Simulation summary

## orthorhombic cadmium titanate (CdTiO3) [Pnma]
EV93 results
median energy of optical transitions: 5.007 eV

## cubic AgBC4P4 [P-43m]
r2SCAN+D4 results
median energy of optical transitions: 4.839 eV

## tetragonal Sr2ZrTiO6 [P4/mmm], on the lattice of Ba2ZrTiO6
DFT (PBEsol) results
median energy of optical transitions: 6.505 eV

## orthorhombic BTe [Fmm2]
rev-vdW-DF2 results
median energy of optical transitions: 4.583 eV

## In2GaPAs2 [Pm]
r2SCAN meta-GGA results
median energy of optical transitions: 4.008 eV

## orthorhombic ScGa2InN4 [Pmm2]
HSE06+BSE results
median energy of optical transitions: 5.910 eV

## monoclinic CsTaSb2O8 [C2/m]
TASK results
median energy of optical transitions: 9.428 eV

## tetragonal antimonyl iodide (SbOI) [P4/nmm]
rev-vdW-DF2 results
median energy of optical transitions: 3.997 eV

## trigonal Rb2NaCoH6 [P-3m1]
mBJ results
median energy of optical transitions: 9.866 eV

## tetragonal Ag5F4Br [I4/m]
r2SCAN meta-GGA results
median energy of optical transitions: 5.826 eV

## rhombohedral YSc3O6 [R-3]
DFT (PBEsol) results
median energy of optical transitions: 7.838 eV

## β-silver gallium oxide, +0.5% biaxial strain in the (100) plane
DFT (PBEsol) results
median energy of optical transitions: 4.040 eV
strain energy: 0.283 meV per atom
average in-plane stress (σ_xx + σ_yy)/2 (tensile > 0): 0.764 GPa

## tetragonal BaPbCu2Se2F2 [P4mm]
HSE06+BSE results
median energy of optical transitions: 5.057 eV

## orthorhombic nitrogen (N) [Immm], at 1.5 GPa
LAK results
median energy of optical transitions: 11.99 eV

## orthorhombic ordered ZnSe0.125Te0.875 [Pmm2], +3.6% shear strain between [100] and [001]
DFT (PBEsol) results
median energy of optical transitions: 4.454 eV
strain energy: 3.635 meV per atom
tangential stress: 1.199 GPa

## rhombohedral CsICl6 [R-3], -4.5% biaxial strain in the (0001) plane, other dimensions held
DFT (PBEsol) results
median energy of optical transitions: 4.304 eV
strain energy: 15.51 meV per atom
average in-plane stress (σ_xx + σ_yy)/2 (tensile > 0): -1.637 GPa

## orthorhombic Ag2GeSTe2 [Cmc2_1], +1.6% uniaxial strain along [100]
r2SCAN meta-GGA results
median energy of optical transitions: 2.961 eV
strain energy: 0.673 meV per atom
uniaxial tensile stress (negative in compression): 0.499 GPa

## SbNO2F6 [Cmmm], at 8 GPa
r2SCAN+D3(BJ) results
median energy of optical transitions: 11.43 eV

## rhombohedral Hf2PtS6 [R-3], at 2 GPa
rev-vdW-DF2 results
median energy of optical transitions: 3.044 eV

## tetragonal yttrium fluorosulfide
r2SCAN meta-GGA results
median energy of optical transitions: 6.591 eV

## orthorhombic indium monoselenide (InSe) [Pnnm]
DFT (PBEsol) results
median energy of optical transitions: 2.987 eV

## monoclinic InAl2As3 [Cm], Cm order
mBJ results
median energy of optical transitions: 4.659 eV

## monoclinic Cu2SiSe3 [Cc], +1.5% biaxial strain in the (100) plane
r2SCAN meta-GGA results
median energy of optical transitions: 3.663 eV
strain energy: 3.999 meV per atom
average in-plane stress (σ_xx + σ_yy)/2 (tensile > 0): 2.120 GPa

## PdGeS [Pca21], +0.75% biaxial strain in the (010) plane
r2SCAN meta-GGA results
median energy of optical transitions: 2.305 eV
strain energy: 1.498 meV per atom
average in-plane stress (σ_xx + σ_yy)/2 (tensile > 0): 1.958 GPa